Within GGA-PBEsol, Mo on the Sb site (MoSb) in CdSb₂O₆ [P-31m, trigonal] (site fraction 1/6) is found to have a substitution energy of -0.9 eV.
Within rVV10, W on the Sr site (WSr) in Sr₂SnO₄ [Cmce, orthorhombic] (site fraction 1/8) (remark: doubtful: it includes the strain energy of another functional's geometry) is found to have a substitution energy of 5.6 eV.
Within r²SCAN, Ca on the Sr site (CaSr) in SrAl₄O₇ [C2/c, monoclinic] (site fraction 1/4) is found to have a substitution energy of 0.2 eV.
S on the P site (SP) (site 4 of 4) in Zr₇P₄ [P-1, triclinic] (site fraction 1/16) was studied in MACE-MPA-0 (machine-learned potential), where its substitution energy equals 0.2 eV.
Zr on the Hf site (ZrHf) in HfRh₃B [Pm-3m, cubic] (site fraction 1/7) was studied in GGA-PBEsol, where its substitution energy equals 0.1 eV.
Within r2SCAN+rVV10, Cu substituting for Co in CoHfF6 [Fm-3m] (1 in 4) (remark: doubtful: the run may have ended in a false, metastable or unconverged electronic or spin state) is found to have a substitution energy of 0.8 eV.
O on the Cl site (OCl) in CdSnSCl₂ [Cmcm, orthorhombic] (site fraction 1/12) was studied in mBEEF (remark: doubtful: it includes the strain energy of another functional's geometry), where its substitution energy equals 0.8 eV.
Within HSE, Fe substituting for Zn in Zr3Zn4Se [I4/mcm] (1 in 16) (remark: doubtful) is found to have a substitution energy of 0.6 eV.
Zn on the Ge site (Zn_Ge) in V₆GeSb [Pm-3, cubic] (site fraction 1/4) was studied in SevenNet-0 (machine-learned potential), where its substitution energy equals 1.1 eV.
Within HSE, Mg on the Ag site (MgAg) (site 2 of 3) in Ag₅Cu₄ [C2/m, monoclinic] (site fraction 1/20) (remark: doubtful: it includes the strain energy of another functional's geometry) is found to have a substitution energy of -0.6 eV.
Ti on the Nb site (TiNb) in HfNbCS [P-6m2, hexagonal] (site fraction 1/8) was studied in HSE, where its substitution energy equals -0.9 eV.
Ga substituting for Zn in CuZnAs [F-43m] (1 in 8) was studied in GGA-PBEsol, where its substitution energy equals 0.1 eV.
Within PET-OMat-S (machine-learned potential), Pb substituting for Ta in TaPd [P4/nmm] (1 in 16) is found to have a substitution energy of 1.6 eV.
Within HSE, Cl on the S site (ClS) (site 1 of 3) in Pb₅SnS₃Se₃ [Pmm2, orthorhombic] (site fraction 1/12) (remark: doubtful) is found to have a substitution energy of -0.1 eV.
Y on the Ta site (YTa) in TaSn₃SSe₇ [P3m1, trigonal] (site fraction 1/4) was studied in MACE-MPA-0 (machine-learned potential) (remark: doubtful: it includes the strain energy of another functional's geometry), where its substitution energy equals -3.1 eV.
Within DFT-LDA, Sb substituting for Si (next to 4 Si) in SnGe2Si5 [I-42m] (1 in 25) (remark: doubtful: it includes the strain energy of another functional's geometry) is found to have a substitution energy of 1.1 eV.
Hg substituting for Al in L12 TiAl3 [Pm-3m] (1 in 24) was studied in r2SCAN+SOC, where its substitution energy equals 0.4 eV.
Within mBEEF, Bi on the Hg site (BiHg) in ordered Hg₀.₅Zn₀.₅Se [I-42d, tetragonal] (site fraction 1/10) (remark: doubtful: it includes the strain energy of another functional's geometry) is found to have a substitution energy of 1.3 eV.
Within WC, Se on the Al site (SeAl) in ZnAl₂O₄ spinel (site fraction 1/16) (remark: doubtful: it includes the strain energy of another functional's geometry) is found to have a substitution energy of 9.5 eV.
Within r²SCAN, Au substituting for Mo in A15 Mo3Ge [Pm-3n] (1 in 24) is found to have a substitution energy of 2.7 eV.
Within GGA-PBEsol, Mo on the vanadium site (Mo_V) in VZn₇ [Fm-3m, cubic] (site fraction 1/4) is found to have a substitution energy of -0.1 eV.
Within GGA-PBEsol, Bi on the Ge site (BiGe) (next to 1 Ge and 3 Sn) in Sn₅Ge₅Si₂ [Pm, monoclinic] (site fraction 1/10) (remark: doubtful) is found to have a substitution energy of 0.7 eV.
Cu substituting for Zn in Pd5Zn2Si [Pbam] (1 in 8) was studied in r²SCAN, where its substitution energy equals 0.9 eV.
Cu on the Zn site (CuZn) (site 2 of 2) in ScZn₂BiO₆ [R3, rhombohedral] (site fraction 1/8) was studied in r²SCAN (remark: doubtful: the run may have ended in a false, metastable or unconverged electronic or spin state), where its substitution energy equals 2.4 eV.